Calculated properties

r2SCAN+rVV10 predicts that the etch step (*Si)SiCl3 + HCl(g) → *SiH + SiCl4(g) (HCl breaking the last Si-Si back bond; once the site has reacted with 2 HCl) on (110) surface of silicon with every outermost atom terminated by a single hydrogen atom (1.25 nm² slab model) (remark: may include the relief of strain in an etched pit) has a vibrational zero-point energy of the separated products relative to that of the separated reactants of 0.06 eV.
HISS gives interstitial O in amorphous In2O3 (at a site where it rests at charge 0 as a peroxide ion, with O bonded to In at 2.13 Å, In at 2.21 Å, and O bonded to In at 2.18 Å, In at 2.28 Å, Fermi level at the conduction band minimum, against ½O2) (remark: a learned potential made the glass; not checked against measurements, and a related check on crystals missed; one site in one model) a formation energy in charge state 0 of 0.52 eV and a formation energy in charge state -2 of -1.01 eV.
rev-vdW-DF2 gives pseudomorphic Ni/Pd(110) (remark: the same calculation in r2SCAN+rVV10 missed its lab check on wetting; two layers have merged into one denser, buckled layer) an incremental formation energy per atom of layer 3 vs. unstrained bulk metal of -0.16 eV.
transition-state theory on HSE06-D3(BJ)//r2SCAN+rVV10 predicts that the reaction O-H* + Ru(tmm)(CO)3 → O-Ru(CO)3(tmm·H)* (Ru(tmm)(CO)3 = tricarbonyl(trimethylenemethane)ruthenium) on methylated a-SiO2 slab modeling SiOCH, bearing 2.8 Si-CH3 groups and 1.4 OH groups per nm² (1.45 nm² surface unit cell, gas-phase pressure of 10 Pa) (remark: r2SCAN+rVV10 missed its lab check on sticking probabilities; one patch of a glass that a learned potential made; the saddle may be that of another motion; the slab may have a lower form) has an Arrhenius activation energy of the surface reaction starting from the adsorbed state at 250 °C of 1.11 eV, a log10 k_fwd (k_fwd in s⁻¹, adsorbed reactant) at 250 °C of 2.2, a base-10 logarithm of the reverse rate coefficient in s⁻¹ at 250 °C of 1.5 and a log10 of the forward turnover frequency in s⁻¹ at 250 °C, neglecting the reverse reaction of -5.4.
RPBE//rev-vdW-DF2 gives the reaction 3 AlH3(N(CH3)3)(g) + Ni(CH2CHCH2)2(g) → NiAl3(s) + 3 N(CH3)3(g) + 2 CH3CHCH2(g) + 7/2 H2(g) (remark: this method missed its lab check, putting depositions too far uphill) an electronic energy of reaction of -3.89 eV, a reaction Gibbs energy at 200 °C with all gaseous species at partial pressures of 1 bar of -6.62 eV, a reaction Gibbs energy at 300 °C with all gaseous species at partial pressures of 1 bar of -7.19 eV and a reaction Gibbs energy at 400 °C with all gaseous species at partial pressures of 1 bar of -7.76 eV.
HISS gives O vacancy with added S near the amorphous SiO2/amorphous InGaZnO4 interface (model 2) (1.3 Å deep in a-InGaZnO4, measured from interface 2) (remark: one site in one model; a metastable level in HSE06; includes a wider rearrangement of the stack; its depth differs with its charge; the same calculation in HSE06 missed its lab check) an ε(+3/+2) − E_VBM, a-InGaZnO4 of 1.58 eV.
r2SCAN ΔSCF on HSE06 geometries predicts that a Si atom (bonded to 1 F at 1.59 Å and 3 C at 1.84 to 1.89 Å; bonded to the added F; 0.4 Å into the 4H-SiC from the interface) at a Si dangling bond (backed by three C) with added F (charge 0; 0.3 Å into the amorphous SiO2 from the interface) in a stack of SiO2/4H-SiC(1-100) stack (remark: atoms' shifts narrowly missed their lab check; one small model of the interface; the frozen core made Si's shifts 12% too large in test molecules) has a Si 2p core-level shift relative to the same atom in the defect-free structure of 0.93 eV.
a collision-limit estimate on ωB97M-V//PBE0-D3(BJ) predicts that the gas-phase reaction W(CO)5(NMe3) → W(CO)5 + NMe3 (remark: not checked against measurements) has a log10 of an upper bound on the high-pressure rate constant in s⁻¹ at 200 °C of 3.3, a log10 of an upper bound on the high-pressure rate constant in s⁻¹ at 300 °C of 6.1 and a log10 of an upper bound on the high-pressure rate constant in s⁻¹ at 400 °C of 8.1.
r2SCAN with semicore states predicts that an O atom (bonded to 2 Ga and 1 Zn at 1.83 to 1.90 Å) in amorphous phase of In-Ga-Zn-O with 1:4:1 cation stoichiometry (defect-free, melt-quenched sample 2) (remark: such values missed their lab check; a learned potential made the glass) has a ¹⁷O NMR quadrupolar coupling parameter C_Q of 4.82 MHz.
scalar-relativistic MP2 gives an isolated pair of neutral Fe and Pb atoms (lowest electronic state found, head-on collision, by centre-of-mass energy) (remark: not checked against measurements) a minimum internuclear distance at a collision energy of 300 eV of 0.897 angstrom.
vdW-DF2 gives W(CO)6 on bare TiN(111) (Ti termination) (not dissociated, surface concentration 1.08E14 cm-2) (remark: the same calculation in r2SCAN+rVV10 missed its lab check) an E_ads (negative for stable adsorption) of -7.12 eV.
DFT (r2SCAN) predicts that oxygen vacancy (V_O) close to the interface between amorphous Al2O3 and amorphous In3GaZn2O8 (0.6 Å into the amorphous In3GaZn2O8 from interface 2, total charge +2, reaction: H in the O vacancy + H on a nearby anion → the vacancy + H2) (remark: one path at one site in one model; the end was held apart, and is no minimum; a doubtful saddle; no saddle lies above both ends; the reactants have a lower arrangement; only H's modes are counted; not checked against measurements) has a zero-point vibrational energy (ZPVE) correction to the forward barrier height, with H of -0.097 eV, a zero-point correction to the forward migration or reaction barrier for ²H of -0.069 eV, a zero-point contribution to the barrier of the back reaction with hydrogen of 0.000 eV, a ΔZPE of the reverse barrier with deuterium of 0.000 eV, a ΔE_ZPE (reaction, H) of -0.097 eV and a ZPE correction to the reaction energy (D) of -0.069 eV.